Simulation summary

monoclinic K₃Fe₂Br₂Cl₇ [C2/m] was studied in r2SCAN+U+rVV10, where its volume equals 25.8 Å³/atom. Within hybrid DFT (HSE06), monoclinic Na₂CdIrO₄ [P2/m] is found to have a computed least direct gap of 1.37 eV. Within r2SCAN+D4, trigonal NbSiBr₇ [P3] is found to have a formation energy of -0.97 eV/atom. rhombohedral Hg₃N₂ [R3̄m] was studied in r2SCAN+D4, where its volume equals 22.0 Å³/atom.